First-principles data

At the r2SCAN+rVV10 level, the reaction CoCp(CO)2 → Co(C5H5)(CO)* + CO* (dissociative adsorption) on clean Ta(110) (1.23 nm² cell) (remark: a structure isn't fully relaxed) shows a Bader atomic charge Q(Co) of the reacting atom in the transition-state structure of 0.26 e and a Bader atomic charge Q(C) of the reacting atom in the transition-state structure of -0.35 e.
According to LAK on r2SCAN geometries, an O atom (bonded to 2 In and 2 Zn; to 2 In and 1 Zn without the defect; 3.03 Å from the defect) at an O vacancy (charge +2; the missing O was bonded to 2 In and 2 Zn; nearest metals Zn at 1.9 Å, In at 1.9 Å, Zn at 2.0 Å, In at 2.5 Å and Zn at 3.0 Å) in amorphous In-Zn oxide (In:Zn = 1:2) (remark: such values missed their lab check; a learned potential made the glass) has a NQCC C_Q for ¹⁷O of -2.81 MHz.
According to DFT (PBEsol), the band of the symmetric C-H stretch of CH3 bonded to C (6 modes per cell) at the reacting site after the step O-H* + Hf(OiPr)4 → O-Hf(OiPr)3* + iPrOH on (101)-oriented alpha-cristobalite SiO2 with 4.9 Q3 Si-OH surface sites per nm² (1.6 nm² cell) (remark: not checked against measurements; another conformer than in r2SCAN+rVV10; the product may have lower forms; rough, from few k-points) has a sum of the two in-plane components of the infrared intensity per cell of 92 km/mol.
At the r2SCAN meta-GGA level, substitutional gallium (Ga_Hf) near the interface in an amorphous HfO2-on-InGaZnO4 stack, both layers amorphous (5.9 Å into the amorphous HfO2 from interface 2, at a site bonded to 7 O) (remark: one site in one model; a metastable level in HSE06; the glass itself may hold the carrier; the same calculation in HSE06 missed its lab check) shows an E(0/-1) − EV, with EV of amorphous InGaZnO4 of 0.36 eV.